## ordered Ga0.625Al0.375Se (P3m1)
PET-OMAD-S+D3(BJ) (machine-learned potential) results
formation energy: -0.6 eV per atom

## Ge4SSe2Te (Pm), Pm order with 67% unlike pairs
rev-vdW-DF2 results
lattice constant a: 4.486 Å
lattice constant b: 3.915 Å
lattice constant c: 10.97 Å
density: 5.241 g/cm³
mean distance to the nearest neighbour: 2.564 Å

## PdPt4Ni3 intermetallic (P4mm)
DFT-LDA results
remark: doubtful: it includes the strain energy of another functional's geometry
formation energy: 0.0 eV per atom

## MnFePtNi9 (P4mm)
SCAN results
density of states within about 0.4 eV of the Fermi level: 0.779 states/eV per atom
spin polarisation near the Fermi level: -55.36 %
largest spin moment on one atom: 3.657 μB

## ordered Sc0.5Al0.5N (Cm), using the ScGaN2 cell parameters
DFT-LDA results
mean distance to the nearest neighbour: 1.951 Å
mean distance from the Al site to its 4 nearest neighbours: 1.948 Å

## perovskite KCoF3, using the KCrF3 cell parameters
DFT (PBEsol) results
net magnetic moment: 0.6 μB per atom

## Mg3Be3Zn2S8 (C2/m), at 4 GPa
WC results
hole mass (harmonic mean over directions): 0.589 m_e

## cubic CsSnCl3
r2SCAN meta-GGA results
Poisson's ratio (Hill average): 0.315
longitudinal speed of sound in a polycrystal: 3.449 km/s
transverse speed of sound in a polycrystal: 1.792 km/s
elastic Debye temperature: 183.2 K

## L12 FePd3 (Pm-3m), +0.8% biaxial strain in the (110) plane
MEAM (force field) results
energy relative to the unstrained cell: 1.340 meV/atom
mean in-plane stress, positive in tension: 1.881 GPa

## molybdenum telluride MoTe2, free-standing 2D crystal
rSCAN results
remark: without LO-TO splitting
highest zone-center phonon frequency: 294 cm⁻¹

## antiperovskite Sc3InB (Pm-3m), at p = 6 GPa
AM05 results
density of states within about 0.2 eV of the Fermi level: 1.096 states/eV per atom

## strontium lead titanium oxide Sr2PbTiO6 (P4mm), +0.5% strain applied along the [100] axis
DFT (PBEsol) results
lattice constant c: 9.019 Å
density: 6.236 g/cm³
mean distance to the nearest neighbour: 2.096 Å
shortest distance from O to its first shell of neighbours: 1.748 Å
longest distance from O to its first shell of neighbours: 2.104 Å

## zinc lead oxide ZnPbO2 (P4mm), -0.8% strain applied along the [110] axis
vdW-DF-cx results
remark: doubtful: it relaxed to a cell whose proportions differ from the given one's by over 8%
volume: 15 Å³ per atom

## BAs, free-standing 2D crystal
PW91 results
ionization potential: 4.9 eV

## silver indium gallium antimonide Ag3In3GaSb (Pm)
PET-MAD-S 1.6 (machine-learned potential) results
remark: without LO-TO splitting
highest zone-center phonon frequency: 159 cm⁻¹

## molybdenum platinum telluride MoPtTe4 (P-6m2)
DFT-LDA results
volume: 24 Å³ per atom